DFT results

ZrCl3 [P63/mcm]
functional: r2SCAN meta-GGA
cohesive energy: 4.45 eV per atom